When RbS$_3$Sn (P$\bar{1}$) is calculated with r2SCAN+rVV10, the mean electron effective mass is 0.75 electron masses.
When F$_6$Ga$_2$H$_2$Mg (P$\bar{3}$m1) is calculated with r2SCAN+rVV10, the mean electron effective mass is 0.71 electron masses.